- rhombohedral RbKPb₂I₆ (R3), point defect Te_I (site 1 of 2), substituted fraction x = 1/18: r2SCAN cell spin magnetic moment 1 μ_B, max. atomic spin moment m_s 0.659 μ_B